First-principles data

Ge(100)-(2×1) passivated with one H per dimer atom (two per dimer) at an adsorbed HCl coverage of 0.8 per nm², 1.28 nm² surface cell by r2SCAN+rVV10 (remark: a rebuilt layer, which a real surface needn't reach) => mean Bader charge before modification of surface Ge bonded to 1 Cl of the added atoms 0.31 e, q_Ge from Bader analysis, averaged over surface Ge with 1 bonded added Cl, after modification 0.46 e, mean Ge–Ge back-bond length before modification, for back bonds that stay intact, surface Ge bonded to 1 of the added Cl 2.463 angstrom, d$_{bb}$(Ge–Ge), mean over intact back bonds, after modification, surface Ge bonded to 1 added Cl 2.471 angstrom
a rearranged form of amorphous Si3N4 with F and NH, after adsorbing 3.4 HF per nm², 1.16 nm² cell by r2SCAN+rVV10 (remark: a rebuilt layer, which a real surface needn't reach; one patch of a glass that a learned potential made) => Bader charge before modification (mean), lifted surface N bonded to 1 added H -2.00 e, mean q$_{Bader}$(N) after modification, lifted surface N bonded to 1 added H atoms -1.61 e